DFT results

Task: estimate the PBEsol on HSE06 geometries result for a defect pair of C substituting for O and W substituting for Hf (C(O)–W(Hf)) in baddeleyite-type hafnium oxide (charge -2, spin 1, on the O site with 4 Hf at a mean 2.20 Å, about C1 symmetry, nucleus: Hf with 6 O at 2.08 to 2.27 Å and 1 C at 2.16 Å, 3.26 Å from the atom with the most spin) (remark: hardly checked against measurements for such a metal; the isotropic part lacks core polarization).
Answer: A_iso(¹⁷⁷Hf) 22.7 MHz and dipolar ¹⁷⁷Hf hyperfine coupling constant T (A∥ = a_iso + 2T) -0.64 MHz